Simulation summary

tetragonal TiCaO3 (-1.5% [001] uniaxial strain) was studied in rigid-ion Morse (force field), where its energy relative to the unstrained structure equals 1.857 meV per atom and its σ_uniaxial (tensile > 0) equals -3.577 GPa.
trigonal PtMn3Fe2 in P-3m1, #164 (-1.2% isotropic strain within the (0001) plane) was studied in PBEsol, where its net magnetic moment μ equals 1.81 μB per atom.